DFT results

Compound, Symmetry, Method, Result
ordered In0.8Al0.2Sb0.4P0.6, "Cm, monoclinic", PET-OMAD-S (machine-learned potential), Hill shear modulus 25.66 GPa; VRH Young's modulus 66.70 GPa; largest normal-mode wavenumber at the simulation cell's Brillouin-zone center 401.2 cm-1; enthalpy of mixing ΔH_mix from the Imm2 end members In4AlSb5 and In4AlP5 28.36 meV per atom; Voigt-Reuss-Hill Poisson ratio ν_VRH 0.300; Vickers hardness predicted by an empirical model 3.874 GPa
LiLuS2, "P-3m1, trigonal", SevenNet-0 (machine-learned potential), Hill shear modulus 13.17 GPa; VRH Young's modulus 36.02 GPa; C11 100.6 GPa; C12 35.46 GPa; C13 13.87 GPa; C33 86.73 GPa
CaCu2Sn, P4/mmm, PET-OMat-S (machine-learned potential), Hill shear modulus 26.76 GPa; VRH Young's modulus 69.54 GPa; C11 98.60 GPa; C12 34.78 GPa; C13 44.03 GPa; C33 77.61 GPa
ErCoZn, "Imma, orthorhombic", PET-OMat-S (machine-learned potential), "Hill shear modulus 37.53 GPa; VRH Young's modulus 100.2 GPa; Voigt-Reuss-Hill Poisson ratio ν_VRH 0.335; longitudinal wave speed cL in a polycrystal 3.936 km s⁻¹; speed of sound (shear waves, polycrystal) 1.959 km s⁻¹; ΘD (elastic) 257.1 K"
Ga2In2AsSb3, R3m, MACE-MPA-0 (machine-learned potential), Hill shear modulus 20.52 GPa; VRH Young's modulus 53.43 GPa; C11 77.98 GPa; C12 31.61 GPa; C13 25.14 GPa; C33 84.36 GPa
TaTiSi2, "Amm2, orthorhombic", PET-MAD-S 1.6 (machine-learned potential), "Hill shear modulus 105.6 GPa; VRH Young's modulus 261.9 GPa; Voigt-Reuss-Hill Poisson ratio ν_VRH 0.240; longitudinal wave speed cL in a polycrystal 6.215 km s⁻¹; speed of sound (shear waves, polycrystal) 3.634 km s⁻¹; ΘD (elastic) 488.7 K"
TiIrCoAl, F-43m, PET-OMat-S (machine-learned potential), Hill shear modulus 71.83 GPa; VRH Young's modulus 191.7 GPa; C11 243.2 GPa; C12 167.5 GPa; C44 110.2 GPa; Voigt-Reuss-Hill Poisson ratio ν_VRH 0.334
CsN3, R-3m, PBEsol, Hill shear modulus 2.50 GPa; VRH Young's modulus 7.08 GPa; C11 16.73 GPa; C12 9.33 GPa; C13 12.70 GPa
Zn3S2Te, I-4m2, PBEsol, Hill shear modulus 29.24 GPa; VRH Young's modulus 76.59 GPa; C11 116.9 GPa; C12 32.22 GPa; C13 54.39 GPa
Ag2HgSiSeTe3, "Cm, monoclinic", MACE-MPA-0 (machine-learned potential), "Hill shear modulus 11.18 GPa; VRH Young's modulus 30.32 GPa; Voigt-Reuss-Hill Poisson ratio ν_VRH 0.356; longitudinal wave speed cL in a polycrystal 2.881 km s⁻¹; speed of sound (shear waves, polycrystal) 1.363 km s⁻¹; ΘD (elastic) 145.0 K"
Zr3Pt2RhZn3, P-62m, PET-OMAD-S (machine-learned potential), Hill shear modulus 57.26 GPa; VRH Young's modulus 152.4 GPa; C11 236.1 GPa; C12 128.8 GPa; C13 120.6 GPa; C33 167.9 GPa
Ni6FeSb, "Cmmm, orthorhombic", PET-OMat-S (machine-learned potential), "Hill shear modulus 62.99 GPa; VRH Young's modulus 168.6 GPa; Voigt-Reuss-Hill Poisson ratio ν_VRH 0.338; longitudinal wave speed cL in a polycrystal 5.290 km s⁻¹; speed of sound (shear waves, polycrystal) 2.617 km s⁻¹; ΘD (elastic) 382.5 K"